First-principles data

| Compound | System | Functional | Remark | Result |
|---|---|---|---|---|
| SiMe3(NMe2) adsorbed on hydroxylated wurtzite ZnO(0001), with 5.6 bridging OH per nm² | adsorbed as the whole molecule, 0.92 per square nanometre | r2SCAN+rVV10 | the slab has an unscreened polarization field; a bond of the surface opens | adsorbate charge state from Bader charge analysis (net charge, electron gain negative) 0.06 e; vacuum level shift upon adsorption 0.20 eV |
| a-InGaZnO (In:Ga:Zn = 1:3:2) | Zn atom (bonded to 4 O; 3.79 Å from the defect) at an O vacancy holding one H (charge -1; as H on metal; the missing O was bonded to 1 In, 1 Ga and 1 Zn; nearest metals Zn at 1.8 Å, In at 2.3 Å, Ga at 2.8 Å, Zn at 3.2 Å and Ga at 3.5 Å) | LAK on r2SCAN geometries | such values missed their lab check; a learned potential made the glass; metals trap two of the electrons, and in HSE06 such forms are almost never as stable as charge +1; includes a lasting rearrangement of the glass | ⁶⁷Zn C_Q -20.3 MHz |
| monoclinic P21/c HfO2 with 3.12% cation-site Mg doping and 1.56% of O sites vacant for charge compensation | in-plane cell vectors of the polar phase's (001) plane scaled by -1% biaxial strain, own orientation of lowest energy, one special quasi-random Hf31MgO63 cell | r2SCAN+rVV10 | - | average Z*_Born(Mg) 2.26 e; average Z*_Born(Hf) 5.11 e; average Z*_Born(O) -2.55 e |
| the gas-phase dissociative ionization e⁻ + InMe(hfac) → In(hfac) + CH3⁺ + 2 e⁻ | hfac: hexafluoroacetylacetonato | B2GP-PLYP-D3(BJ)//ωB97X-D3(BJ) | not checked against measurements | reaction threshold energy from thermochemistry at 0 K 10.32 eV |
| gas-phase reaction WF6 + B(OH)(OSiH3)2 → W(OB(OSiH3)2)F5 + HF | second reactant: a molecular model of boron's hydroxyl; surface modeled: silica | PBE0-D3(BJ)//ωB97X-D3(BJ) | not checked against measurements | ΔH_rxn at 298 K 7.5 kJ mol⁻¹ |
| the reaction CH3NH* → CH2NH* + H* on W(110) | - | harmonic transition-state theory on rev-vdW-DF2 | this method missed its lab check on barriers | log10(k_1/s⁻¹), forward step, T = 200 °C 7.3; log10(k_1/s⁻¹), forward step, T = 300 °C 8.2; log10(k_1/s⁻¹), forward step, T = 400 °C 8.8; log10 of the site-normalized backward rate constant in s⁻¹ at unit coverages, 300 °C 1.3 |
| a-InGaZnO (In:Ga:Zn = 2:3:1) | quenched sample no. 2, free of defects | HSE06 ΔSCF on r2SCAN geometries | such values missed their lab check; a learned potential made the glass | Δ(ΔBE) vs. crystalline In2O3 (mean O 1s BE minus mean In 3d BE) 0.04 eV; change in mean [BE(O 1s) − BE(Ga 2p)] vs. crystalline β-Ga2O3 -0.20 eV; Δ(ΔBE) vs. crystalline ZnO (mean O 1s BE minus mean Zn 2p BE) -0.44 eV |
| a-InGaZnO (In:Ga:Zn = 5:1:3) | O atom (bonded to 3 In and 1 Zn; 3.43 Å from the defect) at interstitial H (charge -1; as a hydroxyl; nearest metals Zn at 2.6 Å, In at 2.8 Å, In at 2.9 Å, In at 3.1 Å and In at 3.1 Å) | r2SCAN meta-GGA | not checked against measurements; a learned potential made the glass; metals trap two of the electrons, and in HSE06 such forms are almost never as stable as charge +1; includes a lasting rearrangement of the glass; without the cell's charged background, about 0.2 eV higher per unit of positive charge; with the core hole its sign may differ | O 1s binding energy shift without final-state effects, relative to the O average in the defect-free film 0.20 eV; O 1s BE shift (initial state only, same atom, defective minus pristine) 0.11 eV |